DFT-HSE06 gives rock-salt titanium nitride (space group No. 225) (strained +3.6% in shear between [001] and [110]) a theoretical band gap of 0.00 eV. In experiments on unstrained TiN (rock-salt (B1), Fm-3m), the band gap is 0 eV (a metal, no gap).
optB86b-vdW predicts that rhombohedral Cu₃Pt (space group No. 166) has a theoretical band gap of 0.00 eV. In the lab, Cu3Pt (disordered fcc (A1), Fm-3m) shows a band gap of 0 eV (metallic, no gap).
DFT-HSE06 predicts that orthorhombic barium disilicide (+1.5% uniaxial deformation along [001]) has a theoretical band gap of 1.37 eV. As measured, unstrained BaSi2 (Pnma) has a band gap of 1.3 eV.
DFT-r2SCAN gives B4 magnesium selenide (+1.5% uniaxial deformation along [112̄0]) a theoretical band gap of 3.31 eV. Experimentally, unstrained MgSe (zinc blende, F-43m) has a band gap of 4.05 eV (300 K).
DFT-HSE06 predicts that tetragonal Cl₄Cs₂F₂Se (space group No. 139) (+0.75% uniaxial deformation along [110]) has a theoretical band gap of 3.57 eV.
HSE12s+SOC predicts that hexagonal Al₂Ni₄ScZr (space group No. 187) has a theoretical band gap of 0.00 eV.
evGW0@PBEsol predicts that AlGaS2Te (space group Cc) has a theoretical band gap of 3.48 eV.
HSE03 predicts that tetragonal CN₂Nb₂Ti (space group No. 107) has a theoretical band gap of 0.00 eV.
DFT (LDA) gives tetragonal AuSbSr₂ (space group No. 139) a theoretical band gap of 0.38 eV.
DFT (LDA) gives orthorhombic AlAsInSb (space group No. 25) (remark: doubtful: the gap is so narrow that the bands may be crossed or inverted) a theoretical band gap of 0.07 eV.
DFT-HSE06 gives tetragonal Rh₂Ta₅ (space group No. 139) a theoretical band gap of 0.00 eV.
DFT-r2SCAN predicts that hexagonal LiNa₂P (space group No. 194) has a theoretical band gap of 1.42 eV.